Simulation summary

## gallium tantalate (GaTaO<sub>4</sub>) (space group Cmmm, no. 65)
DFT-PBEsol results
ε(0): 39.6

## MnIr<sub>3</sub> (space group P4/mmm, no. 123), biaxial ε<sub>∥</sub> = +1.5%, (110) plane
PET-OMat-S (machine-learned potential) results
remark: not the ground state
cell volume per atom: 14.3 Å3/atom

## Ca<sub>2</sub>AlF<sub>8</sub> (space group C2/m, no. 12), sheared by +1.5% between the [100] and [010] axes
DFT-PBEsol results
remark: without LO-TO splitting
highest optical phonon frequency at Γ: 604 1/cm

## Mg<sub>4</sub>Se<sub>3</sub>Te (space group Cm, no. 8), uniaxial strain ∥ [010]: -1%
hybrid DFT (HSE06) results
calculated energy band gap: 2.85 eV

## Bi2GaO4F (space group C2/m)
DFT (r2SCAN) results
lowest zone-center optical phonon frequency (negative if imaginary): 37.83 1/cm
mean electronic dielectric constant ε<sub>∞</sub>: 5.418
direction-averaged n(0): 2.328

## NaScTi2O6 (space group R3)
DFT (r2SCAN) results
density: 3.949 g/cm^3
mean nearest-neighbour distance: 1.923 Å
unit cell dimension a: 5.248 Å
c lattice constant: 13.73 Å
Ti–neighbour distance averaged over the 6 closest atoms: 1.990 Å

## MgCdSn2P4 (space group I-4)
hybrid DFT (HSE06) results
calculated lowest direct band-gap energy E<sub>dir</sub>: 1.672 eV

## Ti2Os3P2 (space group R3m)
hybrid DFT (HSE06) results
lowest zone-center optical phonon frequency (negative if imaginary): 114.4 1/cm

## Rb2PdH6 (space group Fm-3m), -1.6% uniaxial strain along [110]
PET-OMat-S+D3(BJ) (machine-learned potential) results
cell volume per atom: 16.4 Å3/atom

## CaAl2Te4 (space group I422)
DFT-PBEsol results
remark: without LO-TO splitting
highest optical phonon frequency at Γ: 341 1/cm

## Ca<sub>2</sub>Pd<sub>3</sub>Zn (space group R-3m, no. 166)
MACE-MPA-0 (machine-learned potential) results
elastic stiffness coefficient c<sub>44</sub>: 22.25 GPa
Poisson's ratio from the Hill-averaged bulk and shear moduli: 0.309
longitudinal wave velocity of the polycrystalline aggregate: 4.191 km s⁻¹
transverse sound velocity v<sub>t</sub> of the polycrystalline aggregate: 2.202 km s⁻¹
elastic Debye temperature θ<sub>D</sub>: 273.4 K

## Ta<sub>5</sub>NbTe<sub>6</sub> (space group P-62m, no. 189)
DFT (r2SCAN) results
ΔE<sub>f</sub>: 0.12 eV atom⁻¹

## Y<sub>2</sub>S<sub>2</sub>Se (space group Immm, no. 71)
rev-vdW-DF2 results
cell volume per atom: 27.1 Å3/atom

## Cd<sub>4</sub>Hg<sub>2</sub>Se<sub>4</sub>TeS (space group Cm, no. 8)
r2SCAN-L results
ΔE<sub>f</sub>: -0.50 eV atom⁻¹

## cuprous oxide (Cu<sub>2</sub>O) (space group Pn-3m, no. 224), uniaxial strain ∥ [111]: +2.25%
hybrid DFT (HSE06) results
calculated lowest direct band-gap energy E<sub>dir</sub>: 2.019 eV
experimental value: unstrained Cu2O (cuprite, Pn-3m): band gap = 2.2 eV

## YTe<sub>2</sub> (space group P4/nmm, no. 129)
optPBE-vdW results
remark: doubtful
N(E) within ~0.4 eV of E<sub>F</sub>: 0.183 states/eV per atom